First-principles data

α-cristobalite SiO2(101) with 4.9 Si-CH3 per nm², etch step (*O)3Si(CH3) + HF(g) + H2O(g) → (*O)2SiF(CH3) + *OH + H2O(g) (HF breaking the Si-O back bond, with H2O as the proton's relay), A_cell = 1.63 nm²
functional: RPBE//r²SCAN+rVV10
remark: r2SCAN+rVV10 missed its lab check on barriers
activation barrier (from the adsorbed state): 1.52 eV
transition-state energy (relative to the separated reactants): 1.34 eV
reverse barrier (from an intermediate): 0.09 eV